Formula  Symmetry  Method  Frequency of the most intense IR-active phonon [cm^-1]  Intensity of the strongest IR band [km/mol]  Total IR intensity [km/mol]  max. polar LO freq. [cm^-1]
Ca2CoF6  P21/c  r2SCAN+U and HSE06  356  392  2237  513